compound	space group	system	theory	remark	electronic DOS in a window of about ±0.2 eV centered on the Fermi energy [states/eV per atom]
Au8Ge	I4/mmm	(110) surface, 6.2 Å film	r2SCAN+SOC	doubtful	0.377